Pb4SnS5 (Immm), [100]–[001] shear strain: +2.25% by LDA → total energy per atom referenced to zero strain 2.858 meV/atom, shear stress τ 1.652 GPa
cubic perovskite silver tantalate, -1% biaxial strain parallel to (001) by LDA → total energy per atom referenced to zero strain 4.286 meV/atom, mean in-plane normal stress in the tension-positive convention -5.823 GPa
HfZrNi2Sn2 (R3m), -1% uniaxial strain along [0001] by PET-MAD-S 1.6+D3(BJ) (machine-learned potential) → total energy per atom referenced to zero strain 1.001 meV/atom, stress along the uniaxial loading direction (positive for tension) -1.752 GPa
ScGaO3 (C2/m), [001]–[010] shear strain: +1.12% by PET-OMat-S (machine-learned potential) → total energy per atom referenced to zero strain 0.285 meV/atom, shear stress τ 0.640 GPa
AgCuAs2S2 (Pmn2_1), -0.5% biaxial strain parallel to (001) by MACE-MPA-0 (machine-learned potential) → total energy per atom referenced to zero strain 0.145 meV/atom, mean in-plane normal stress in the tension-positive convention -0.210 GPa
Y3LuO6 (R3), +3.6% biaxial (0001) strain at constant perpendicular cell length by PBE (remark: doubtful) → total energy per atom referenced to zero strain 40.65 meV/atom
ordered Hf0.5Zr0.5Se2 (P-3m1), +2% biaxial strain parallel to (0001) by PBE+D3(BJ) → total energy per atom referenced to zero strain 7.431 meV/atom, mean in-plane normal stress in the tension-positive convention 2.515 GPa
Sb2S3 (R-3m), -1.2% biaxial strain in the (0001) plane by PBE+D3(BJ) → total energy per atom referenced to zero strain 2.390 meV/atom, mean in-plane normal stress in the tension-positive convention -1.356 GPa
ordered Hf0.5Zr0.5O2 (P-4m2), +3.6% uniaxial deformation along [001] by PBEsol → total energy per atom referenced to zero strain 11.54 meV/atom, stress along the uniaxial loading direction (positive for tension) 9.191 GPa
ordered MoSe0.5S1.5, free-standing 2D crystal, uniaxial ε = +2.4% along the shortest lattice translation by PET-MAD-S 1.6 (machine-learned potential) → total energy per atom referenced to zero strain 6.031 meV/atom, σ_2D (uniaxial, tensile positive) 2.649 N/m
zirconium orthogermanate (Pmn2_1), +3% biaxial strain parallel to (100) by rigid-ion Morse (force field) → total energy per atom referenced to zero strain 27.83 meV/atom, mean in-plane normal stress in the tension-positive convention 12.74 GPa
silicon(IV) oxide (Pna2_1), +1.2% uniaxial deformation along [001] by PBE+D3(BJ) → total energy per atom referenced to zero strain 0.237 meV/atom, stress along the uniaxial loading direction (positive for tension) 0.796 GPa
ordered In0.5Ga0.5S, free-standing 2D crystal, strained -0.5% along both in-plane axes by MACE-MPA-0 (machine-learned potential) → total energy per atom referenced to zero strain 0.409 meV/atom, avg. in-plane σ_2D (tension > 0) -0.415 N/m
Mg2Cd3STe4 (Cm), -2.4% uniaxial strain along [010] by PBE → total energy per atom referenced to zero strain 2.564 meV/atom, stress along the uniaxial loading direction (positive for tension) -0.993 GPa
Ga2AlAs3 (Imm2), -0.8% uniaxial deformation along [010] by SevenNet-0 (machine-learned potential) → total energy per atom referenced to zero strain 0.373 meV/atom, stress along the uniaxial loading direction (positive for tension) -0.624 GPa
B2 SiRu, +0.8% biaxial strain parallel to (001) by AM05 → total energy per atom referenced to zero strain 2.789 meV/atom, mean in-plane normal stress in the tension-positive convention 4.503 GPa